According to ωB97M-V//ωB97X-D3(BJ), gaseous RuF2(NH2) (name: amidodifluororuthenium) (remark: a ground state's spin is unsure) has a lowest-energy spin multiplicity of 2. At the r2SCAN+rVV10 on rescaled r2SCAN geometries level, the S–vacancy complex in molybdenum (Mo) (Im3̄m) (S next to 13 Mo) (remark: not checked against measurements) shows an E_b of interstitial S to the vacancy (no ZPE, E_b > 0 for attraction) of 5.88 eV and a trapping energy of interstitial sulfur at the vacancy (positive if trapping is favourable, including r2SCAN zero-point energy) of 5.93 eV. According to DD-RSH-CAM, a carbon atom occupying a barium lattice site in tetragonal barium titanium oxide (remark: the perfect host is probably unstable at 0 K; a further charge may be stable) has a maximum stable charge state, q_max of 2 e and a lowest stable charge state q of 0.00 e. At the scalar-relativistic r2SCAN level, an isolated pair of neutral Mn and Pb atoms (lowest electronic state found, positive if the Pb end is positive) shows a dipole at 0.8 Å internuclear separation of 2.55 D, a dipole at 0.9 Å internuclear separation of -1.70 D, a dipole at 1 Å internuclear separation of -2.30 D, a dipole at 1.1 Å internuclear separation of 1.38 D, a dipole at 1.2 Å internuclear separation of -0.94 D and a dipole at 1.3 Å internuclear separation of -0.86 D. According to HSE06 ΔSCF on r2SCAN+rVV10 geometries, a C atom (bonded to 2 H, C and As; one of 3 alike) of gaseous triethylarsine (AsEt3) (isolated molecule) (remark: its lab check passed, but lacked some of these elements) has a C 1s binding energy (referenced to the vacuum level, calibrated to one measured line) of 289.98 eV and a ΔBE(C 1s) vs. gas-phase CH₄ (reference C bonded to 4 H) of -0.87 eV. At the r2SCAN+rVV10 level, polar orthorhombic (Pca21) Hf0.5Zr0.5O2 with Sr on 6.25% of the cation sites and compensating vacancies on 3.12% of the O sites (stress-free, one quasi-random Hf15Zr15Sr2O62 cell) shows an effective CN of Sr of 6.2, a mean bond length at Sr sites of 2.453 Å, an effective CN of Hf of 6.6, a mean bond length at Hf sites of 2.126 Å, an effective CN of Zr of 6.4 and a mean bond length at Zr sites of 2.138 Å. At the PBEsol on HSE06 geometries level, a nitrogen interstitial in bixbyite indium sesquioxide (Ia3̄) (charge 0, spin 1/2, about C1 symmetry, nucleus: In with 6 O at 2.07 to 2.30 Å, 2.99 Å from the atom with the most spin) shows a C_Q(¹¹⁵In) of 178 MHz and a site spin magnetisation (Voronoi-cell integration) of 0.000 electrons. According to HSE06 (relaxed in HSE06), F interstitial in amorphous In-Ga-O (In:Ga = 1:2) (at a site where it rests at charge -1 as a fluoride ion, with F bonded to Ga at 1.91 Å, Ga at 2.29 Å, Fermi level at the conduction band minimum, against ½F2) (remark: a learned potential made the glass; not checked against measurements; one site in one model) has an E_f (q = -1) of -3.28 eV.